First-principles data

Q: What does r²SCAN+rVV10 give for rock-salt BaO with 2 Ca for Ba in 16 formula units (one quasi-random cell, stress-free, space group Fmmm) (remark: not checked against measurements; its symmetry isn't settled)?
A: The avg. bond distance for Ca is 2.547 Å, the shortest Ca bond length is 2.531 Å, the effective number of nearest neighbors around Ca is 6, the maximum deviation of calcium from its ideal crystallographic position is 0.06 Å, the avg. bond distance for Ba is 2.736 Å and the shortest Ba bond length is 2.670 Å.